Calculated properties

Crystal	Case	Method	Remark	Result
α-AlF3(01-12) with one added AlF3 unit	reaction Al* + 3 F* + 2 Hacnac(g) → AlF(acnac)2(g) + 2 HF(g) (acnac = 4-iminopent-2-en-2-olate) at the added Al atom (originally bonded to 5 F), 1.92 nm² cell	HSE06-D3(BJ)//r²SCAN+rVV10	r2SCAN+rVV10 missed its lab check on which materials etch	total reaction energy per atom removed 2.29 eV
SiHCl2 adsorbed on Si-terminated tetragonal MoSi2(112) precovered with 3.6 (Cp) per nm²	cell cross-section 1.65 nm^2	r²SCAN+rVV10//rev-vdW-DF2	the same calculation in rev-vdW-DF2 missed its lab check on clean surfaces; the layer rearranges into a higher form than its reference, and a lower one may exist; the search may have missed a lower arrangement of the layer	ΔE_form with HCl, SiH₄ and H₂ gases as the energy reference -1.61 eV